Q: What does PBE give for CaZn2N2 [P-3m1]?
A: The formation energy from the elements is -0.7 eV atom⁻¹.

Q: What does PBE+D3 give for InGaS2 [P63mc]?
A: The formation energy from the elements is -0.6 eV atom⁻¹.

Task: estimate the MACE-MPA-0 (machine-learned potential) result for cubic Au4InP [F-43m].
Answer: formation energy from the elements 0.2 eV atom⁻¹

Task: estimate the MACE-MPA-0 (machine-learned potential) result for R-Nb2O5 [C2/m] (remark: doubtful: it includes the strain energy of another functional's geometry).
Answer: formation energy from the elements -2.7 eV atom⁻¹
Experimentally, Nb2O5 (α, P2/m) has a formation enthalpy of -1899.5 kJ/mol (298 K).

Q: What does PET-OMat-S (machine-learned potential) give for orthorhombic RuNiCuAl3 [Amm2]?
A: The formation energy from the elements is -0.5 eV atom⁻¹.

Q: What does PBEsol give for monoclinic Hf3NbO8 [P2/m]?
A: The formation energy from the elements is -3.3 eV atom⁻¹.

Task: estimate the PBEsol result for trigonal BAlPSb [P3m1].
Answer: formation energy from the elements 0.1 eV atom⁻¹

Q: What does SevenNet-l3i5 (machine-learned potential) give for hexagonal ordered Na0.5Li0.5O [P6_3/mmc]?
A: The formation energy from the elements is -1.1 eV atom⁻¹.

Task: estimate the AM05 result for hexagonal LiCaPb [P-6m2].
Answer: formation energy from the elements -0.5 eV atom⁻¹

Q: What does r2SCAN give for NaCl-type barium monoselenide?
A: The formation energy from the elements is -2.4 eV atom⁻¹.
When it is measured, the formation enthalpy is -89 kcal/mol (298.15 K).

Q: What does WC give for trigonal InGaAlAs3 [P3m1] (remark: doubtful: it includes the strain energy of another functional's geometry)?
A: The formation energy from the elements is -0.3 eV atom⁻¹.

Q: What does r2SCAN give for W3NbS5Se3 [P3m1] (remark: doubtful: it includes the strain energy of another functional's geometry)?
A: The formation energy from the elements is -0.8 eV atom⁻¹.

Q: What does rSCAN give for orthorhombic mercury gallium sulfide [Ama2] (remark: doubtful: it includes the strain energy of another functional's geometry)?
A: The formation energy from the elements is -0.6 eV atom⁻¹.

Task: estimate the PBEsol result for monoclinic ordered Sn0.25Ge0.75O2 [C2/m].
Answer: formation energy from the elements -1.6 eV atom⁻¹

Q: What does PET-OMat-S (machine-learned potential) give for monoclinic ordered IrPdSi1.5Ge0.5 [Pm]?
A: The formation energy from the elements is -0.6 eV atom⁻¹.

Task: estimate the PBEsol result for orthorhombic auric selenide [Fdd2].
Answer: formation energy from the elements 0.0 eV atom⁻¹